Calculated properties

| crystal | symmetry | theory | remark | energy of mixing from Pb2Ti2O5S and Ca2Ti2O5S in the Amm2 structure [meV/atom] |
|---|---|---|---|---|
| CaPbTi<sub>2</sub>O<sub>5</sub>S | No. 38 | GGA-PBE | doubtful: the cell and its end members may not have kept one structure | 15.21 |